First-principles data

DFT-PBEsol gives a two-dimensional (2D) nanosheet of V2Te2P a formation enthalpy of -0.51 eV/atom. PET-OMAD-S (machine-learned potential) gives tetragonal Zn2Ag2AlAs (P4mm) a formation enthalpy of 0.09 eV/atom. Measurements on CuSO4 (chalcocyanite, Pnma) find a formation enthalpy of -184.36 kcal/mol. DFT-PBE gives orthorhombic CuSO4 (Pmn2_1) a formation enthalpy of -1.01 eV/atom. DFT-PBEsol gives orthorhombic Mn2RuPtP2 (Pmn2_1) a formation enthalpy of -0.48 eV/atom. DFT-PBEsol gives a sheet of WMoTe4 a formation enthalpy of -0.16 eV/atom. DFT (LDA) predicts that trigonal AgAuBr2 (P3m1) (remark: doubtful: it includes the strain energy of another functional's geometry) has a formation enthalpy of -0.22 eV/atom. DFT-PBE predicts that PNb2VO10 (Pm) has a formation enthalpy of -2.27 eV/atom. vdW-DF-C09 predicts that tetragonal Ti2RhCu (P4/mmm) (remark: doubtful: it includes the strain energy of another functional's geometry) has a formation enthalpy of -0.42 eV/atom. DFT (LDA) gives orthorhombic ordered Sc0.75In0.25N (Pmmm) (remark: doubtful: it includes the strain energy of another functional's geometry) a formation enthalpy of -1.93 eV/atom. PW91 gives orthorhombic Co4HfZrSi4 (Cmmm) (remark: doubtful: it includes the strain energy of another functional's geometry) a formation enthalpy of -0.75 eV/atom. DFT-PBE gives rhombohedral In3AlAs3Bi (R3m) (remark: doubtful: it includes the strain energy of another functional's geometry) a formation enthalpy of -0.14 eV/atom. PET-OMAD-S (machine-learned potential) predicts that ZrNb3Mo2N6 (P3m1) has a formation enthalpy of -1.03 eV/atom.